When Ba5In2Sb6 [Pbam] is calculated with r2SCAN, harmonic, the square root of the one-axis MSD of antimony atoms at 298 K calculated with the r²SCAN functional is 0.1114 Å.